Calculated properties

[Eliashberg theory (on r²SCAN's linear response, with PBEsol's spin-orbit correction)] Li4C4Bi [R-3m], spin-orbit: if heavy: r2SCAN superconducting coherence length in the clean limit, including any spin-orbit correction = 762 nm, λ⟨ω²⟩ (r2SCAN, with any SOC correction) = 5246 meV²
[Eliashberg theory (on r²SCAN's linear response, with PBEsol's spin-orbit correction)] Al4Au4Ba3 [Immm], spin-orbit: if heavy: r2SCAN superconducting coherence length in the clean limit, including any spin-orbit correction = 199 nm, λ⟨ω²⟩ (r2SCAN, with any SOC correction) = 125 meV²
[Eliashberg theory (on r²SCAN's linear response, with PBEsol's spin-orbit correction)] HfZrN2 [R-3m], spin-orbit: if heavy: r2SCAN superconducting coherence length in the clean limit, including any spin-orbit correction = 52 nm, r2SCAN pairing gap variation over the Fermi surface, with spin-orbit correction if any = 47 %, λ⟨ω²⟩ (r2SCAN, with any SOC correction) = 1164 meV²
[Eliashberg theory (on r²SCAN's linear response, with PBEsol's spin-orbit correction)] SiTaTc [P-62m], spin-orbit: if heavy: r2SCAN superconducting coherence length in the clean limit, including any spin-orbit correction = 8 nm, r2SCAN pairing gap variation over the Fermi surface, with spin-orbit correction if any = 35 %, λ⟨ω²⟩ (r2SCAN, with any SOC correction) = 524 meV²
[Eliashberg theory (on r²SCAN's linear response, with PBEsol's spin-orbit correction)] Ga3Ge2Te2Zn [C2], spin-orbit: if heavy: r2SCAN superconducting coherence length in the clean limit, including any spin-orbit correction = 434 nm, λ⟨ω²⟩ (r2SCAN, with any SOC correction) = 142 meV²
[Eliashberg theory (on r²SCAN's linear response, with PBEsol's spin-orbit correction)] Hf6InSb [Pm-3], spin-orbit: if heavy: r2SCAN superconducting coherence length in the clean limit, including any spin-orbit correction = 48 nm, r2SCAN pairing gap variation over the Fermi surface, with spin-orbit correction if any = 47 %, λ⟨ω²⟩ (r2SCAN, with any SOC correction) = 99 meV²
[Eliashberg theory (on r²SCAN's linear response, with PBEsol's spin-orbit correction)] IrLuSi3 [I4mm], spin-orbit: if heavy: r2SCAN superconducting coherence length in the clean limit, including any spin-orbit correction = 1090 nm, λ⟨ω²⟩ (r2SCAN, with any SOC correction) = 281 meV²
[Eliashberg theory (on r²SCAN's linear response, with PBEsol's spin-orbit correction)] C3HfTa2 [Immm]: r2SCAN superconducting coherence length in the clean limit, including any spin-orbit correction = 126 nm, λ⟨ω²⟩ (r2SCAN, with any SOC correction) = 1170 meV², ω_log (r2SCAN, with any SOC correction) = 23.9 meV
[Eliashberg theory (on r²SCAN's linear response, with PBEsol's spin-orbit correction)] rock-salt SnAs [Fm-3m], spin-orbit: if heavy: r2SCAN superconducting coherence length in the clean limit, including any spin-orbit correction = 750 nm, λ⟨ω²⟩ (r2SCAN, with any SOC correction) = 116 meV²
[Eliashberg theory (on r²SCAN's linear response, with PBEsol's spin-orbit correction)] GeAsTe3 [R3m], spin-orbit: if heavy: r2SCAN superconducting coherence length in the clean limit, including any spin-orbit correction = 115 nm, r2SCAN pairing gap variation over the Fermi surface, with spin-orbit correction if any = 35 %, λ⟨ω²⟩ (r2SCAN, with any SOC correction) = 71 meV²
[Eliashberg theory (on r²SCAN's linear response, with PBEsol's spin-orbit correction)] Au2SbTl [P-6m2], spin-orbit: if heavy: r2SCAN superconducting coherence length in the clean limit, including any spin-orbit correction = 559 nm, λ⟨ω²⟩ (r2SCAN, with any SOC correction) = 41 meV²
[Eliashberg theory (on r²SCAN's linear response, with PBEsol's spin-orbit correction)] InSn3 [P-4m2], spin-orbit: if heavy: r2SCAN superconducting coherence length in the clean limit, including any spin-orbit correction = 1277 nm, λ⟨ω²⟩ (r2SCAN, with any SOC correction) = 56 meV²
[Eliashberg theory (on r²SCAN's linear response, with PBEsol's spin-orbit correction)] HfZr3N4 [Pm-3m], spin-orbit: if heavy: r2SCAN superconducting coherence length in the clean limit, including any spin-orbit correction = 57 nm, r2SCAN pairing gap variation over the Fermi surface, with spin-orbit correction if any = 46 %, λ⟨ω²⟩ (r2SCAN, with any SOC correction) = 1208 meV²
[Eliashberg theory (on r²SCAN's linear response, with PBEsol's spin-orbit correction)] GeTaW [Ima2], spin-orbit: if heavy: r2SCAN superconducting coherence length in the clean limit, including any spin-orbit correction = 79 nm, r2SCAN pairing gap variation over the Fermi surface, with spin-orbit correction if any = 31 %, λ⟨ω²⟩ (r2SCAN, with any SOC correction) = 155 meV²
[Eliashberg theory (on r²SCAN's linear response, with PBEsol's spin-orbit correction)] Nb3W [Fm-3m], spin-orbit: if heavy: r2SCAN superconducting coherence length in the clean limit, including any spin-orbit correction = 90 nm, r2SCAN pairing gap variation over the Fermi surface, with spin-orbit correction if any = 31 %, λ⟨ω²⟩ (r2SCAN, with any SOC correction) = 260 meV²
[Eliashberg theory (on r²SCAN's linear response, with PBEsol's spin-orbit correction)] CoWTe4 [P63/mmc], spin-orbit: if heavy: r2SCAN superconducting coherence length in the clean limit, including any spin-orbit correction = 50 nm, r2SCAN pairing gap variation over the Fermi surface, with spin-orbit correction if any = 8 %, λ⟨ω²⟩ (r2SCAN, with any SOC correction) = 143 meV²
[Eliashberg theory (on r²SCAN's linear response, with PBEsol's spin-orbit correction)] B2TaW [Imma], spin-orbit: if heavy: r2SCAN superconducting coherence length in the clean limit, including any spin-orbit correction = 144 nm, r2SCAN pairing gap variation over the Fermi surface, with spin-orbit correction if any = 41 %, λ⟨ω²⟩ (r2SCAN, with any SOC correction) = 848 meV²
[Eliashberg theory (on r²SCAN's linear response, with PBEsol's spin-orbit correction)] B4W3 [Immm], spin-orbit: if heavy: r2SCAN superconducting coherence length in the clean limit, including any spin-orbit correction = 37 nm, r2SCAN pairing gap variation over the Fermi surface, with spin-orbit correction if any = 41 %, λ⟨ω²⟩ (r2SCAN, with any SOC correction) = 970 meV²
[Eliashberg theory (on r²SCAN's linear response, with PBEsol's spin-orbit correction)] VW3 [Pm-3n], spin-orbit: if heavy: r2SCAN superconducting coherence length in the clean limit, including any spin-orbit correction = 133 nm, r2SCAN pairing gap variation over the Fermi surface, with spin-orbit correction if any = 45 %, λ⟨ω²⟩ (r2SCAN, with any SOC correction) = 239 meV²
[Eliashberg theory (on r²SCAN's linear response, with PBEsol's spin-orbit correction)] In3GeTe4 [R-3m], spin-orbit: if heavy: r2SCAN superconducting coherence length in the clean limit, including any spin-orbit correction = 49 nm, r2SCAN pairing gap variation over the Fermi surface, with spin-orbit correction if any = 19 %, λ⟨ω²⟩ (r2SCAN, with any SOC correction) = 89 meV²
[Eliashberg theory (on r²SCAN's linear response, with PBEsol's spin-orbit correction)] GeSiTe3 [P-31m], spin-orbit: if heavy: r2SCAN superconducting coherence length in the clean limit, including any spin-orbit correction = 131 nm, λ⟨ω²⟩ (r2SCAN, with any SOC correction) = 133 meV²
[Eliashberg theory (on r²SCAN's linear response, with PBEsol's spin-orbit correction)] B4Ir2Rh3Sr2 [Fmmm]: r2SCAN superconducting coherence length in the clean limit, including any spin-orbit correction = 1004 nm, λ⟨ω²⟩ (r2SCAN, with any SOC correction) = 622 meV², ω_log (r2SCAN, with any SOC correction) = 27.9 meV
[Eliashberg theory (on r²SCAN's linear response, with PBEsol's spin-orbit correction)] Ta9W [R-3m], spin-orbit: if heavy: r2SCAN superconducting coherence length in the clean limit, including any spin-orbit correction = 55 nm, r2SCAN pairing gap variation over the Fermi surface, with spin-orbit correction if any = 28 %, λ⟨ω²⟩ (r2SCAN, with any SOC correction) = 178 meV²
[Eliashberg theory (on r²SCAN's linear response, with PBEsol's spin-orbit correction)] ordered Hf0.75Ti0.25N [I4/mmm], spin-orbit: if heavy: r2SCAN superconducting coherence length in the clean limit, including any spin-orbit correction = 35 nm, r2SCAN pairing gap variation over the Fermi surface, with spin-orbit correction if any = 35 %, λ⟨ω²⟩ (r2SCAN, with any SOC correction) = 1098 meV²
[Eliashberg theory (on r²SCAN's linear response, with PBEsol's spin-orbit correction)] Ge2Te3 [P-31m], spin-orbit: if heavy: r2SCAN superconducting coherence length in the clean limit, including any spin-orbit correction = 193 nm, λ⟨ω²⟩ (r2SCAN, with any SOC correction) = 80 meV²
[Eliashberg theory (on r²SCAN's linear response, with PBEsol's spin-orbit correction)] Nb3Sb2Ti3 [R32], spin-orbit: if heavy: r2SCAN superconducting coherence length in the clean limit, including any spin-orbit correction = 21 nm, r2SCAN pairing gap variation over the Fermi surface, with spin-orbit correction if any = 29 %, λ⟨ω²⟩ (r2SCAN, with any SOC correction) = 337 meV², μ₀H_c(0 K) = 143 mT
[Eliashberg theory (on r²SCAN's linear response, with PBEsol's spin-orbit correction)] Ta3SiC [Cmcm]: r2SCAN superconducting coherence length in the clean limit, including any spin-orbit correction = 163 nm, λ⟨ω²⟩ (r2SCAN, with any SOC correction) = 605 meV², ω_log (r2SCAN, with any SOC correction) = 20.2 meV
[Eliashberg theory (on r²SCAN's linear response, with PBEsol's spin-orbit correction)] BaSn3 [P63/mmc], spin-orbit: if heavy: r2SCAN superconducting coherence length in the clean limit, including any spin-orbit correction = 313 nm, r2SCAN pairing gap variation over the Fermi surface, with spin-orbit correction if any = 52 %, λ⟨ω²⟩ (r2SCAN, with any SOC correction) = 54 meV²
[Eliashberg theory (on r²SCAN's linear response, with PBEsol's spin-orbit correction)] Heusler ScPd2Sn [Fm-3m], spin-orbit: if heavy: r2SCAN superconducting coherence length in the clean limit, including any spin-orbit correction = 149 nm, r2SCAN pairing gap variation over the Fermi surface, with spin-orbit correction if any = 75 %, λ⟨ω²⟩ (r2SCAN, with any SOC correction) = 73 meV²
[Eliashberg theory (on r²SCAN's linear response, with PBEsol's spin-orbit correction)] IrGe [Pnma]: r2SCAN superconducting coherence length in the clean limit, including any spin-orbit correction = 82 nm, λ⟨ω²⟩ (r2SCAN, with any SOC correction) = 170 meV², ω_log (r2SCAN, with any SOC correction) = 10.2 meV
[Eliashberg theory (on r²SCAN's linear response, with PBEsol's spin-orbit correction)] Sc3SeTe2 [I4/mmm], spin-orbit: if heavy: r2SCAN superconducting coherence length in the clean limit, including any spin-orbit correction = 97 nm, r2SCAN pairing gap variation over the Fermi surface, with spin-orbit correction if any = 97 %, λ⟨ω²⟩ (r2SCAN, with any SOC correction) = 137 meV²
[Eliashberg theory (on r²SCAN's linear response, with PBEsol's spin-orbit correction)] OTaV7 [I-4m2], spin-orbit: if heavy: r2SCAN superconducting coherence length in the clean limit, including any spin-orbit correction = 171 nm, r2SCAN pairing gap variation over the Fermi surface, with spin-orbit correction if any = 27 %, λ⟨ω²⟩ (r2SCAN, with any SOC correction) = 368 meV²